First-principles data

In2SbP [I-42d], electrons / r2SCAN+SOC (remark: The undoped crystal's own electrons and holes change the coefficient by 10 μV/K or more up to 10¹⁸ per cm³ at 900 K, and the second set's often at heavier doping and lower temperature too. Those values hang on the gap, and on giving electrons and holes the same relaxation time. r2SCAN usually makes a gap too narrow. HSE06 gives these bands a gap of 0.69 eV) / highest power factor over relaxation time (300 K) 0.72 ×10¹⁰ W/(m K² s) / highest power factor over relaxation time (600 K) 2.1 ×10¹⁰ W/(m K² s) / highest power factor over relaxation time (900 K) 7.4 ×10¹⁰ W/(m K² s)